[PBEsol] monoclinic CoRuNi2Ge4 (Pm, monoclinic), uniaxially strained by +1.2% along [010]: N(E) within ~0.2 eV of E_F = 0.387 states/eV per atom, strain energy = 0.432 meV atom⁻¹, σ (uniaxial, tension positive) = 0.971 GPa
[WC] γ-Cu3Sn (Fm-3m): N(E) within ~0.2 eV of E_F = 0.206 states/eV per atom, average electron speed at the Fermi level = 12.69 10⁵ m/s